Formula  System  Theory  Remark  Equilibrium trap charge state with E<sub>F</sub> at E<sub>v</sub> of a-Al<sub>2</sub>O<sub>3</sub> [e]  Stable charge state with the Fermi level at the conduction band minimum of a-Al<sub>2</sub>O<sub>3</sub> [e]
an O vacancy with added F near the interface of amorphous Al2O3 on amorphous SiO2  5.2 Å into the amorphous Al2O3 from interface 1  HSE06 hybrid DFT  one site in one model; shallow levels aren't counted; includes a wider rearrangement of the stack  1  -1